Calculated properties

ordered PtGe0.25Si0.75 in Pmc21, no. 26, +2% uniaxial strain along [010] | GGA-PBE (remark: doubtful: the average over energy may be far from the value at the Fermi level itself, and can even change the other way) | N(E) within ~0.4 eV of EF: 0.275 states/eV per atom
chalcopyrite MgSiP2 in I-42d, no. 122 | PET-OMAD-S (machine-learned potential) | relative energy E_rel (reference: Pna21 structure): -1.09 meV per atom
Sc2PbHfO6 in Pmn21, no. 31 | RPBE | effective mass of electrons: 2.89 m_e
MnCo2 in P-3m1, no. 164 | GGA-PBEsol | formation energy per atom: 0.05 eV atom⁻¹